Computed values

Calculations on triclinic C6H9F6NdO9 (#2) with r²SCAN+rVV10 yield an avg. Bader charge (Nd) of 2.39 e, an avg. Bader charge (H) of 0.47 e, an avg. Bader charge (C) of 1.48 e, an avg. Bader charge (O) of -1.27 e and an avg. Bader charge (F) of -0.68 e. With r²SCAN+rVV10, we obtain for monoclinic Br4 Ce1 F2 K2 (#12) an avg. Bader charge (K) of 0.88 e, an avg. Bader charge (Ce) of 2.28 e, an avg. Bader charge (Br) of -0.66 e and an avg. Bader charge (F) of -0.70 e.